Computed values

With RPBE//rev-vdW-DF2, we obtain for the reaction H2* → 2 H* on Si-terminated TiSi(210) (axes b < c < a) an activation barrier from the adsorbed reactant of 0.71 eV and an energy of the transition state relative to the gas-phase reactant of 0.54 eV.

With RPBE//rev-vdW-DF2, we obtain for CHCHCHCCH* → CHCCHCHC* + H* on Ru(10-11) an activation barrier from the adsorbed reactant of 0.36 eV.

Calculations on SiH2Br2* → SiHBr2* + H* on Mo(321) with rev-vdW-DF2 (remark: this method missed its lab check; the path may rise further; it probably has a faster way to split; only an estimate, as no saddle converged; a reactant or product has no intact minimum) yield an activation barrier from the adsorbed reactant of 0.29 eV and an energy of the transition state relative to the gas-phase reactant of -0.73 eV.

With RPBE//rev-vdW-DF2, we obtain for the reaction TiCp(NH)Cl* → TiCp(NH)* + Cl* on N/Ti-terminated TiN(100) an activation barrier from the adsorbed reactant of 0.98 eV.